DFT results

| Crystal | Space group | System | Functional | Result | experimental value |
|---|---|---|---|---|---|
| trigonal Na2Ba3Zr(PO4)4 | P-3, no. 147 | - | r²SCAN | shear modulus G 34 GPa; elastic modulus 89 GPa | - |
| tetragonal NaFeS2 | I-42d, no. 122 | - | r²SCAN | maximum local magnetic moment 3.42 μ_B; saturation magnetization 0.00 T; lowest energy among non-FM spin configurations, referenced to FM -503 meV per magnetic atom | - |
| monoclinic FeCo6Pt3 | C2/m, no. 12 | - | r²SCAN | ρ_calc 13.26 g/cm^3; signed distance to the hull of all other phases (positive above) 89 meV atom⁻¹; cohesive energy Ec 5.09 eV/atom; total density of states (TDOS) at EF 0.86 per eV per atom | - |
| trigonal Ni11O12 | P-3m1, no. 164 | - | r²SCAN | shear modulus G 82 GPa; elastic modulus 218 GPa | - |
| MgAl2O4 spinel | - | temperature: 300, grain: 20 | Boltzmann equation in PET-MAD, on a structure that the potential relaxed and DFT didn't | direction-averaged lattice thermal conductivity at 300 K from the phonon BTE with a machine-learning interatomic potential 33.64 W/(m K); MLIP-BTE lattice thermal conductivity κL in the best-conducting direction at 300 K 33.64 W/(m K); lattice contribution to the thermal conductivity at 300 K, minimized over direction (Boltzmann equation, ML interatomic potential) 33.64 W/(m K); MLIP-based Boltzmann-transport lattice thermal conductivity anisotropy (highest/lowest direction) at 300 K 1.00; κL,avg (300 K, isotopically pure, BTE, MLIP) 34.09 W/(m K); average fractional linewidth Γ/ω at T = 300 K from the phonon BTE with an ML potential 0.79 % | thermal conductivity 14.6 W/(m K) (spinel, 298 K) |
| rhombohedral BaMg4SnBi2 | R-3m, no. 166 | temperature: 900, bands: hse06, carriers: electrons, doping: 19 | strained cells' levels (r2SCAN, without spin-orbit coupling) | CBM deformation potential E_def 3.2 eV | - |
| hexagonal BaRh3Ge2 | P6/mmm, no. 191 | - | r²SCAN | bulk elastic modulus 136 GPa | - |
| CdSnBi2 | P-4m2 | - | r2SCAN+rVV10 | ρ_calc 8.88 g/cm^3; cohesive energy Ec 2.39 eV/atom; total density of states (TDOS) at EF 0.257 per eV per atom | - |
| orthorhombic CaYFeO4 | Cmc2_1, no. 36 | gap: G0W0, wavelength: 193, thickness: 500 | r2SCAN+U | calculated Kane energy EP of the lowest direct interband transition 0.12 eV | - |
| tetragonal V2O5 | P4, no. 75 | - | an optimally tuned hybrid (PBE-based) | calculated lowest direct band gap minus fundamental band gap from the optimally tuned hybrid 0.02 eV; tuned short-range Hartree–Fock exchange fraction 17.8 %; second central moment of the Wannier function used in the tuning procedure 1.11 Å² | - |
| V3Os5CuGe | R3m | - | r²SCAN | shear modulus G 130 GPa; elastic modulus 342 GPa | - |
| Hf14Zr2C9 | R-3m | - | r²SCAN | rms Fermi velocity 2.64 10⁵ m/s; plasma energy along the a direction 2.03 eV; Drude plasma frequency for E ∥ b 2.03 eV; c-axis plasma frequency 1.79 eV; middle plasma frequency divided by the lowest 1.1 | - |